First-principles data

| Formula | Symmetry | System | Method | Remark | Result |
|---|---|---|---|---|---|
| surface reaction CH₃CNC(a) → CH₃C(a) + CN(a) over Ni-terminated Ni₂Si(100) (δ phase, axes b < a < c) | - | - | harmonic transition-state theory on RPBE//rev-vdW-DF2 | - | 200 °C forward rate constant, log10(k/s⁻¹) 5.6; 300 °C forward rate constant, log10(k/s⁻¹) 7.0; 400 °C forward rate constant, log10(k/s⁻¹) 7.9; log10 of the reverse rate constant in s⁻¹ at 300 °C, per site at unit coverages 3.0 |
| NH₂/NH-terminated a-Si₃N₄ (4.3 and 4.3 groups/nm², respectively) following N–H* + MoO₂Br₂(g) → N–MoO₂Br* + HBr(g) | - | reaction MoO2Br* + H2 → MoHO2* + HBr, simulation cell cross-section 1.16 nm² | rev-vdW-DF2//r2SCAN+rVV10 | not checked against measurements; its edge-sharing tetrahedra may be unusually reactive; one patch of a glass that a learned potential made; the adsorbed by-product has given its proton to another atom; the precursor's own reaction is doubtful; the slab has a lower form | reaction energy from the separated reactants to the adsorbed products 0.57 eV; ΔE_des (gaseous product) 0.79 eV |
| Gd on the Hf sublattice at the 180° domain boundary on (100) in polar orthorhombic HfO₂ (Pca2_1, No. 29) | - | DW type: tetragonal pattern conserved with no polar-layer offset, charge: -1, defect position in nonpolar parent cell: (0, 0, 0), DW area per defect: 51 Å² | LDA on r2SCAN+rVV10 geometries | not checked against measurements; uncorrected for its images' field, which can attract the wall | energy difference between the two domains (absolute value) 0.004 eV |
| YNiGa | Pnma | r2SCAN structure, axes b < a < c | LAK | - | specific Sharvin conductance, (111) plane 0.505 ×10¹⁵ S/m² |
| gas-phase reaction MoOBr3 + NH3 → MoOBr2(NH2) + HBr | - | - | CCSD(T)//PBE0-D3(BJ) | not checked against measurements; the barrier from the reactants' complex may be much higher | enthalpy of activation at 298 K (one step, relative to separated reactants) 47.9 kJ mol⁻¹ |
| V_O with added F near the a-HfO₂/a-InGa₃Zn₂O₈ interface | - | 0.7 Å into the a-InGa₃Zn₂O₈ from interface 2 | HISS | one site in one model; shallow levels aren't counted | thermodynamically stable charge state for all Fermi levels in the gap of amorphous InGa₃Zn₂O₈ 1 e |
| amorphous In-Ga-Zn oxide (In:Ga:Zn = 3:1:1) | - | O atom (bonded to 2 In and 1 Ga; 2.62 Å from the defect) at interstitial H (charge -1; as H on metal; nearest metals In at 1.8 Å, In at 2.2 Å, Ga at 2.6 Å, In at 2.8 Å and In at 3.4 Å) | r²SCAN | not checked against measurements; a learned potential made the glass; usually not the lowest form at this charge; includes a lasting rearrangement of the glass; without the cell's charged background, about 0.2 eV higher per unit of positive charge; with the core hole its sign may differ | initial-state oxygen 1s core-electron binding energy minus its mean value in the film without defects -0.29 eV; initial-state chemical shift of the O 1s XPS binding energy from the same atom's defect-free value -0.14 eV |
| LaPt₂B | No. 180 | at the r2SCAN equilibrium geometry | r2SCAN + SOC + Boltzmann transport with a constant mean free path | the same calculation in r2SCAN missed its lab check | apparent charge-carrier density from the modulus of the mean Hall constant at 295 K 1.13 ×10²² cm⁻³; μ_Hall/ℓ (T = 295 K, MFP ℓ in nm) 1.65 cm2/V·s |
| a-InGaZnO (In:Ga:Zn = 1:3:6) | - | O atom (bonded to 2 In and 1 Zn; 3.52 Å from the defect) at interstitial H (charge -1; as H on metal; nearest metals Ga at 1.6 Å, Zn at 2.1 Å, In at 2.7 Å, Zn at 3.2 Å and Ga at 3.3 Å) | r²SCAN | not checked against measurements; a learned potential made the glass; usually not the lowest form at this charge; includes a lasting rearrangement of the glass; without the cell's charged background, about 0.2 eV higher per unit of positive charge; with the core hole its sign may differ | initial-state oxygen 1s core-electron binding energy minus its mean value in the film without defects -0.54 eV; initial-state chemical shift of the O 1s XPS binding energy from the same atom's defect-free value -0.33 eV |
| the reaction Rh(acac)3* → Rh(CH3C(O)CHC(CH2)O)(acac)2* + H* on Rh(111) precovered with 23.5 B per nm² | - | 1.57 nm² cell, acac: acetylacetonate | optB88-vdW//rev-vdW-DF2 | the same calculation in rev-vdW-DF2 missed its lab check on clean surfaces' barriers; the surface itself rearranges; the layer has a lower arrangement that the search missed; the search may have missed a lower arrangement of the layer | transition-state energy relative to the adsorbed reactant 0.91 eV |
| OH-terminated amorphous SiO₂ (4.1 OH nm⁻²) | - | Mo(CO)6 adsorbed on a full inhibitor layer of benzotriazole (bound by benzotriazole + OH* → C6H4N3* + H2O; 2.1 per nm²), lateral cell area 1.45 nm², under 10 Pa of gas | transition-state theory on HSE06-D3(BJ)//r2SCAN+rVV10 | not checked against measurements; one patch of a glass that a learned potential made; the slab has a lower form; with estimated vibrations | log10 of the equilibrium site occupancy (fraction of sites) by the intact molecule at 250 °C, neglecting reactions -5.9 |
| a-InGaZnO₄ (low density, 4.75 g/cc) | - | Zn atom (with a share of the trapped electrons; neighbours O at 1.96 and 1.97 Å; nearest metal Ga at 2.40 Å; 4.02 Å from the defect) at an O vacancy holding one H (charge -1; as H on metal; the missing O was bonded to 1 Ga and 3 Zn; nearest metals Ga at 1.7 Å, Zn at 1.8 Å, Zn at 2.1 Å, Ga at 3.7 Å and In at 3.7 Å) | HSE06 ΔSCF on r2SCAN geometries | not checked against measurements; a learned potential made the glass; it may ionize in a larger cell; metals trap two of the electrons, and in HSE06 such forms are almost never as stable as charge +1; without the cell's charged background, about 0.2 eV higher per unit of positive charge | EB(Zn 2p) − ⟨EB(Zn 2p, defect-free film)⟩ -0.33 eV |